Simulation summary

| Crystal | Symmetry | System | Theory | Remark | Result |
|---|---|---|---|---|---|
| monoclinic Rb2Te5 (001) surface | C2/m, monoclinic | thickness t = 15.3 Å | DFT-LDA | - | electron affinity χ 3.18 eV |
| orthorhombic Ta2VRu5 (100) surface | Pbam, orthorhombic | thickness t = 8.0 Å | HSE06 hybrid DFT | - | calculated bandgap energy 0.00 eV |
| tetragonal ordered CuSe0.5Te0.5 | I-42d, tetragonal | - | PET-MAD-S 1.6 (machine-learned potential) | - | enthalpy of formation -0.14 eV/atom |
| monoclinic Cs2SnZn2Te4 | C2/m, monoclinic | - | GGA-PBEsol | - | lowest zone-centre optic mode frequency (negative when imaginary) 39.29 cm-1 |
| trigonal Hf2ZrS4Se2 | P-3m1, trigonal | - | HSE06+D3(BJ) | - | calculated largest spacing between adjacent energy levels near the Fermi level 0.775 eV; calculated energy gap between occupied and unoccupied states 0.775 eV |
| cubic BaZrO3 | Pm-3m | Y substituting for Ba, 1 in 8 | DFT-LDA | doubtful: it includes the strain energy of another functional's geometry | ΔE_sub 1.17 eV |
| V3WMo4 | P4/mmm | - | r2SCAN meta-GGA | - | DOS near EF (about ±0.4 eV) 0.608 states/eV per atom |
| monoclinic Y6ScInN8 | P2/m, monoclinic | - | HISS | - | calculated largest spacing between adjacent energy levels near the Fermi level 1.999 eV; calculated energy gap between occupied and unoccupied states 1.999 eV |
| LaPt2PdSi2 | C2/m | Ir substituting for Pt, 1 in 8 | r2SCAN meta-GGA | - | DOS near EF (about ±0.4 eV) 0.355 states/eV per atom |
| tetragonal CdSnZn2Te4 (100) surface | I-4, tetragonal | thickness t = 13.0 Å | GGA-PBEsol | doubtful: the cells may differ in a second way, such as a distortion that only some of them made, so their differences needn't come from the stated change | surface energy per unit area 0.38 J/m^2 |
| tetragonal Sc3RuPt2 | P4/mmm, tetragonal | - | optPBE-vdW | - | DOS near EF (about ±0.2 eV) 0.398 states/eV per atom |
| monoclinic RbKCuAs | P21/m, monoclinic | Ca substitutional on Rb, 1/8 substitution | HSE06 hybrid DFT | - | calculated largest spacing between adjacent energy levels near the Fermi level 1.620 eV; calculated energy gap between occupied and unoccupied states 0.000 eV |
| orthorhombic Pd3In2As (100) surface | Cmc21, orthorhombic | thickness t = 17.4 Å | r2SCAN meta-GGA | doubtful: it includes the strain energy of another functional's geometry | surface energy per unit area 0.99 J/m^2 |
| Ga10AlInSb8As4 | P1 | - | PET-OMat-S (machine-learned potential) | - | K0 47 GPa |
| cubic NaCrF6 | Fm-3m, cubic | - | v2-sregTM | - | spin polarisation in the vicinity of the Fermi level 100 %; maximum atom-resolved spin moment 1.018 μ_B |
| tetragonal ordered GaAs0.625Sb0.375 | P-4, tetragonal | S substitutional on As (site 2 of 4), 1/10 substitution | r2SCAN-L | - | calculated largest spacing between adjacent energy levels near the Fermi level 0.267 eV; calculated energy gap between occupied and unoccupied states 0.000 eV |
| orthorhombic HfZr2TiO8 (010) surface | Imm2, orthorhombic | thickness t = 10.1 Å | HSE06 hybrid DFT | doubtful: a label or description may not fit the structure that was computed | electron affinity χ 4.47 eV |
| hexagonal ScPt2Zn3 | P6/mmm, hexagonal | - | r2SCAN meta-GGA | - | DOS near EF (about ±0.4 eV) 0.465 states/eV per atom |
| rhombohedral AlB3N4 (11-20) surface | R3m, rhombohedral | thickness t = 6.7 Å | BEEF-vdW | - | electron affinity χ 3.50 eV |
| triclinic BaMg3Ga2 | P-1, triclinic | neutral Mg-site vacancy (next to 4 Ga and 5 Mg), 36 atoms/cell | AM05 | - | DOS near EF (about ±0.4 eV) 0.516 states/eV per atom |
| tetragonal Ba4PBiO | I4mm, tetragonal | - | HSE06 hybrid DFT | - | calculated largest spacing between adjacent energy levels near the Fermi level 1.179 eV; calculated energy gap between occupied and unoccupied states 1.179 eV |
| orthorhombic Zn8S4Se3Te | Pmm2, orthorhombic | - | DFT-LDA | - | calculated largest spacing between adjacent energy levels near the Fermi level 0.724 eV; calculated energy gap between occupied and unoccupied states 0.724 eV |
| monoclinic In5Ga3Te4Se4 | Cm, monoclinic | - | PET-MAD-S 1.6+D3(BJ) (machine-learned potential) | - | enthalpy of formation -0.50 eV/atom |
| Mn3Si | Fm-3m | Be substituting for Mn (next to 8 Mn), 1 in 24 | GGA-PBEsol | doubtful: the cells may be in different spin or electronic states, so their differences needn't come from the stated change | DOS near EF (about ±0.4 eV) 1.009 states/eV per atom; spin polarisation in the vicinity of the Fermi level 20.90 %; total magnetic moment per cell 20.09 μ_B; maximum atom-resolved spin moment 2.030 μ_B |
| orthorhombic TiRh6Al5 (010) surface | Cmmm, orthorhombic | thickness t = 19.0 Å | PET-MAD-S 1.6 (machine-learned potential) | - | surface energy per unit area 1.80 J/m^2 |
| hexagonal Au3Ag | P63/mmc, hexagonal | neutral Au-site vacancy, 24-atom supercell, Ag-rich conditions | SCAN | doubtful: it includes the strain energy of another functional's geometry | E_f 0.82 eV |
| tetragonal Y2Pt4AgAl3 | P-4m2, tetragonal | - | GGA-PBEsol | - | K0 137 GPa |
| AlIn2GaSe2S2 | Cm | - | HSE06+D3 | doubtful: it relaxed to a cell whose proportions differ from the given one's by over 8% | calculated bandgap energy 2.34 eV |
| orthorhombic BaHg2 (110) surface | Imma, orthorhombic | thickness t = 10.8 Å | GGA-PBEsol | - | DOS near EF (about ±0.2 eV) 0.747 states/eV per atom |
| monoclinic Mg2Zn6S7Se | Pm, monoclinic | As substitutional on S (site 1 of 7), 1/14 substitution | DSH | doubtful | calculated largest spacing between adjacent energy levels near the Fermi level 1.612 eV; total magnetic moment per cell 0.500 μ_B; maximum atom-resolved spin moment 0.201 μ_B |
| tetragonal CaCuAs | I41md, tetragonal | neutral antisite Cu on the As sublattice, 30 atoms/cell | GGA-PBEsol | - | DOS near EF (about ±0.4 eV) 0.320 states/eV per atom |
| tetragonal Cs2NbClI5 | I4mm, tetragonal | Br substitutional on Cl, 1/4 substitution | r2SCAN meta-GGA | - | a-axis lattice constant 8.264 angstrom; c 11.29 angstrom; mean separation between the doped site and its nearest neighbour (NN) 2.562 angstrom; relative change in volume per atom 0.101 % |